First-principles data

GGA-PBEsol run on LiNaO2 in Cmcm, #63 (remark: doubtful: the cell and its end members may not have kept one structure) finished: alloy formation enthalpy from the P63/mmc parent compounds LiO and NaO = 86.40 meV per atom
SevenNet-l3i5 (machine-learned potential) run on LiNa7O8 in C2/m, #12 (remark: doubtful: the cell and its end members may not have kept one structure) finished: alloy formation enthalpy from the P63/mmc parent compounds LiO and NaO = 39.73 meV per atom